Compound; Symmetry; Theory; Remark; Heat of formation [eV/atom]
InTeS; Cmcm; SevenNet-0 (machine-learned potential); doubtful: it relaxed to a cell whose proportions differ from the given one's by over 8%; -0.41